## CH3CH(CH3)NCH2* → CH3CH(CH3)NCH* + H* on the Al-terminated NiAl(100) surface
rev-vdW-DF2 results
remark: not checked against measurements
energy of reaction with all species adsorbed separately: -0.33 eV

## dissociation of adsorbed PH into adsorbed H and P on Pt(111)
rev-vdW-DF2 results
remark: not checked against measurements
energy of reaction with all species adsorbed separately: -0.48 eV

## the reaction C2* → 2 C* on Rh(100)
rev-vdW-DF2 results
remark: not checked against measurements
energy of reaction with all species adsorbed separately: -1.88 eV

## hydrogen-passivated Si(100)-2×1 surface with one hydrogen atom on each dimer atom, etch step (*Si)2(*SiH)SiH + H(g) → (*Si)(*SiH)SiH2 + *Si• (H• breaking the Si-Si back bond; biaxially strained by -2%), supercell cross-section 1.14 nm²
HSE06-D3(BJ)//r²SCAN+rVV10 with a ωB97M-V cluster correction results
remark: not checked against measurements
E_rxn (product minus isolated reactants): -0.93 eV

## (110)-oriented InAs with a clean surface, etch step (*As)(*AsCl)(*Cl)2InCl → the surface without it + InCl3(g) (InCl3 leaving; once the site has reacted with 3 Cl2), 1.57 nm^2 surface supercell
RPBE//r²SCAN+rVV10 results
remark: not checked against measurements
E_rxn to the isolated products: -0.57 eV

## the reaction Ir(C2H4)(acac)* → Ir(acac)* + C2H4* on Ir(100), acac: acetylacetonate
rev-vdW-DF2 results
remark: this method puts whole depositions too far uphill
energy of reaction with all species adsorbed separately: 0.00 eV

## α-cristobalite SiO2(101) with 4.9 F per nm², ligand transfer F* + Htfac → tfac* + HF (tfac = trifluoroacetylacetonate), which hands tfac to a top Si atom (originally bonded to 3 O and 1 F), 1.63 nm² cell
rev-vdW-DF2//r²SCAN+rVV10 results
remark: not checked against measurements; the product has a lower form
overall reaction energy, separated reactants to separated products: 1.03 eV
product desorption energy: 0.19 eV

## reaction Hf(MeCp)2(CH3)* → Hf(MeCp)(CH3)* + (MeCp)* on Hf/N-terminated HfN(100)
RPBE//rev-vdW-DF2 results
remark: this method puts whole depositions too far uphill
energy of reaction with all species adsorbed separately: -0.94 eV

## elementary step Si3H8* + F* → SiH3SiH2SiH2* + HF* on hexagonal MoSi2(10-11) with Si termination
r²SCAN+rVV10//rev-vdW-DF2 results
remark: not checked against measurements; a bond is so stretched that an adsorbate may be little more than its pieces
energy of reaction with all species adsorbed separately: 0.15 eV

## HCOOH* → CHOH* + O* step on an Ru(0001) slab with 3.1 Me-amd per nm² already adsorbed, 1.59 nm² cell, Me-amd: N,N'-dimethylacetamidinate
RPBE//rev-vdW-DF2 results
remark: not checked against measurements; an adsorbed state may be short-lived
energy of reaction with all species adsorbed separately: 0.15 eV

## SiH3SiHSiH3* → SiH3SiH* + SiH3* on Si/Ti-terminated Ti5Si3(0001)
r²SCAN+rVV10//rev-vdW-DF2 results
remark: not checked against measurements; run without spin, with rev-vdW-DF2's change with spin added; the program warned about an electronic state
energy of reaction with all species adsorbed separately: -1.20 eV

## reaction cyclo[CH2CH2CH2CH2CH2CH]* → cyclo[CH2CH2CH2CH2CHCH]* + H* on Si/Ti-terminated C54-TiSi2(131) (axes a < b < c)
optB88-vdW//rev-vdW-DF2 results
remark: not checked against measurements
energy of reaction with all species adsorbed separately: 0.37 eV

## amorphous Si3N4 with 4.3 F and 4.3 NH per nm², etch step (*N)2SiF2 + ClF3(g) → (*N)SiF3 + *N(ClF2) (ClF3 breaking the Si-N back bond; once the site has reacted with 1 HF), at the Si that starts bonded to F at 1.58, F at 1.58, N at 1.72 and N at 1.74 Å, whose 1.72 Å bond breaks, 1.16 nm² cell
HSE06-D3(BJ)//r²SCAN+rVV10 results
remark: not checked against measurements; its edge-sharing tetrahedra may be unusually reactive; one patch of a glass that a learned potential made; one site of one small amorphous model; the surface is metastable, as it has a lower form
E_rxn (product minus isolated reactants): -2.02 eV

## elementary step COOH* → CO2* + H* on the Si-terminated ZrSi2(021) surface, axes c < a < b
optB88-vdW//rev-vdW-DF2 results
remark: not checked against measurements
energy of reaction with all species adsorbed separately: -0.29 eV

## amorphous GeO2, reaction Ge-O + NH3 → Ge-NH2 + H-O of one molecule with one Ge-O bond, lowest found in a search over such bonds
r²SCAN on r²SCAN+rVV10 geometries results
remark: the same calculation in r2SCAN+rVV10 missed its lab check on reaction energies; a learned potential made the glass
energy of the product minus that of the free molecule plus the empty glass: -0.62 eV

## the reaction Ni(CH3N(CH3)CH2C(CH3)O)(dmap)* → Ni(dmap)* + CH3N(CH3)CH2C(CH3)O* on Ni/Si-terminated NiSi(010) (axes b < a < c), dmap: 1-dimethylamino-2-propoxide
optB88-vdW//rev-vdW-DF2 results
remark: this method puts whole depositions too far uphill
energy of reaction with all species adsorbed separately: -2.10 eV

## dimer-reconstructed Ge(100)-(2×1) surface with each dimer atom capped by one I, etch step (*Ge)2(*GeI)GeI + H(g) → Ge-H-Ge, with the radical bridging the two atoms whose bond has parted (H• breaking the Ge-Ge dimer bond), 1.28 nm^2 surface supercell
rev-vdW-DF2//r²SCAN+rVV10 results
remark: not checked against measurements; other bonds change too; the product isn't quite the equation's
E_rxn at the lowest-energy site found, separated reactants → product: -1.67 eV

## elementary step *NiCl2 + *Si(CH3)3 → *NiCl + *SiCl(CH3)3 on the Ni(111) surface
optB88-vdW//rev-vdW-DF2 results
remark: this method puts whole depositions too far uphill
energy of reaction with all species adsorbed separately: 0.76 eV

## CH3CH(CH3)NH2* → CH3CH(CH3)NH* + H* on the Al-terminated Ni2Al3(10-11) surface
optB88-vdW//rev-vdW-DF2 results
remark: not checked against measurements
energy of reaction with all species adsorbed separately: -1.02 eV

## bare β-phase Ga2O3 (010) surface, reaction TiCl4 → TiCl3* + Cl* (dissociative adsorption), periodic surface cell, 1.37 nm²
rev-vdW-DF2//r²SCAN+rVV10 results
remark: not checked against measurements; other bonds change too
energy change on going from the separated reactants to the product: -3.38 eV

## clean tetragonal SrTiO3(001) with SrO as the outermost layer, etch step PF3(g) → F (on 3 Sr and 1 Ti) + PF2 (on 1 O and 2 Sr), with the surface's Ti-O, Sr-O and Sr-O parted (PF3 breaking its P-F bond), 1.21 nm^2 surface supercell
rev-vdW-DF2//r²SCAN+rVV10 results
remark: not checked against measurements
energy change from the separated reactants to the product: -2.87 eV

## (100) LiF surface, ligand transfer F* + Hacac → acac* + HF, which hands acac to a top Li atom (originally bonded to 5 F), 1.18 nm^2 surface supercell
rev-vdW-DF2//r²SCAN+rVV10 results
remark: not checked against measurements; other bonds change too; the ligand ends on another atom
overall reaction energy, separated reactants to separated products: 1.06 eV

## surface reaction AlH2* + CuCl* → AlH2Cl* + Cu* on an Al/Cu-terminated η2-CuAl(001) slab in the b < c < a axis setting
RPBE//rev-vdW-DF2 results
remark: this method puts whole depositions too far uphill
energy of reaction with all species adsorbed separately: 0.03 eV

## elementary step SiHCl3* → SiHCl2* + Cl* on Mo3Si(110) (Si termination) with CO pre-adsorbed at 3.0 per nm², cell cross-section 1.35 nm^2
r²SCAN+rVV10//rev-vdW-DF2 results
remark: not checked against measurements
energy of reaction with all species adsorbed separately: -0.88 eV

## α-Al2O3(0001), hydroxylated, 15.3 bridging OH groups/nm², reaction O-H* + O-SiCl3* → (O)2SiCl2* + HCl (later ligand exchange; following O-H* + SiCl4 → O-SiCl3* + HCl; the grafted Si is bonded to one O of the surface), periodic surface cell, 1.37 nm²
ωB97M-V//r²SCAN+rVV10 results
remark: not checked against measurements
E_rxn to the isolated products, best site sampled: 0.48 eV

## ligand release Al(CH3CH(CH2)CH3)F* → AlF* + CH3CH(CH2)CH3* on the Al-terminated D023 ZrAl3(110) slab
rev-vdW-DF2 results
remark: this method puts whole depositions too far uphill
energy of reaction with all species adsorbed separately: 0.56 eV

## amorphous SiOₓ with x = 1.75 (modelled as Si40O70), reaction Si-O + HCl → Si-Cl + H-O of one molecule with one Si-O bond, mean over 3 typical bonds
rev-vdW-DF2 on r²SCAN+rVV10 geometries results
remark: the same calculation in r2SCAN+rVV10 missed its lab check on reaction energies; the glass is a bond-switching model
energy of the product minus that of the free molecule plus the empty glass: 1.04 eV

## Ru(C2H5)F4 + H → RuF4 + C2H6 reaction with all species adsorbed on Al/Ru-terminated RuAl(110)
optB88-vdW//rev-vdW-DF2 results
remark: this method puts whole depositions too far uphill
energy of reaction with all species adsorbed separately: -0.25 eV

## bare hexagonal La2O3(0001), etch step *LaF + HF(g) → *LaF-F + H (on 1 O) (HF splitting its H-F bond; once the site has reacted with 1 HF), 1.20 nm² cell
rev-vdW-DF2//r²SCAN+rVV10 results
remark: not checked against measurements
E_rxn (product minus isolated reactants): -1.49 eV
energy of the same dissociation from the separated reactants to its lowest product found, which may be bonded otherwise than in the equation: -1.92 eV

## Si3H8(ads) → SiH3SiH2SiH2(ads) + H(ads) on Si-terminated IrSi(011), axes b < a < c, at an Si precoverage of 7.6 nm⁻², cell cross-section 1.57 nm^2
optB88-vdW//rev-vdW-DF2 results
remark: not checked against measurements
energy of reaction with all species adsorbed separately: -1.02 eV

## elementary step SiH2Cl2* → SiH2Cl* + Cl* on NiSi2(111) (Si termination) with CH2CHCH2 pre-adsorbed at 5.2 per nm², cell cross-section 1.15 nm^2
rev-vdW-DF2 results
remark: not checked against measurements; the surface itself rearranges; the layer has a lower arrangement that the search missed; the search may have missed a lower arrangement of the layer
energy of reaction with all species adsorbed separately: -0.46 eV

## ZrO2(-111) (monoclinic phase, bare surface), etch step *OH + *OH → *O + H2O(g) (H2O forming from OH and a neighbouring OH; once the site has reacted with 2 HCl), 1.33 nm^2 surface supercell
r²SCAN+rVV10 results
remark: not checked against measurements; the initial surface may have a lower form
E_rxn to the isolated products: 2.86 eV
reaction energy to the adsorbed products, before desorption: 0.83 eV